MnW₂B₄ (Immm) was studied in r2SCAN with spin-orbit coupling in second variation, where its orbital moment of the most magnetic atom in r2SCAN equals 0.028 μB. Within r2SCAN with spin-orbit coupling in second variation, Cr₅Te₈ (P3̄m1) is found to have an orbital moment of the most magnetic atom in r2SCAN of -0.012 μB. Within r2SCAN with spin-orbit coupling in second variation, FeNi2 (Immm) is found to have an orbital moment of the most magnetic atom in r2SCAN of 0.050 μB. SnCr₃S₈ (R3̄m) was studied in r2SCAN with spin-orbit coupling in second variation, where its orbital moment of the most magnetic atom in r2SCAN equals -0.030 μB. W2Fe3Ge (P63/mmc) was studied in r2SCAN with spin-orbit coupling in second variation, where its orbital moment of the most magnetic atom in r2SCAN equals 0.109 μB. C15 Fe₂Y (Fd3̄m) was studied in r2SCAN with spin-orbit coupling in second variation, where its orbital moment of the most magnetic atom in r2SCAN equals 0.038 μB. Within r2SCAN with spin-orbit coupling in second variation, FePt (Imma) is found to have an orbital moment of the most magnetic atom in r2SCAN of 0.063 μB. Within r2SCAN with spin-orbit coupling in second variation, V₃Cr₄Bi₂Te₆ (P3̄m1) is found to have an orbital moment of the most magnetic atom in r2SCAN of 0.014 μB. Within r2SCAN with spin-orbit coupling in second variation, WMn5Al2 (P4/mmm) is found to have an orbital moment of the most magnetic atom in r2SCAN of -0.001 μB. beta-iron monoboride was studied in r2SCAN with spin-orbit coupling in second variation, where its orbital moment of the most magnetic atom in r2SCAN equals 0.028 μB. Within r2SCAN with spin-orbit coupling in second variation, Co5Al4Si (P4/mmm) is found to have an orbital moment of the most magnetic atom in r2SCAN of 0.015 μB. Within r2SCAN with spin-orbit coupling in second variation, Ir₆Fe₁₁La₂ (R3̄m) is found to have an orbital moment of the most magnetic atom in r2SCAN of 0.086 μB. Within r2SCAN with spin-orbit coupling in second variation, Co₂Fe₃Y (P6/mmm) is found to have an orbital moment of the most magnetic atom in r2SCAN of 0.046 μB. Within r2SCAN with spin-orbit coupling in second variation, WOs₄Mn₃Ba₈O₂₄ (R3̄m) is found to have an orbital moment of the most magnetic atom in r2SCAN of 0.020 μB. Co₃Ge (P4/mmm) was studied in r2SCAN with spin-orbit coupling in second variation, where its orbital moment of the most magnetic atom in r2SCAN equals 0.071 μB. Within r2SCAN with spin-orbit coupling in second variation, Al₃FeTa₂ (P6₃/mmc) is found to have an orbital moment of the most magnetic atom in r2SCAN of 0.114 μB.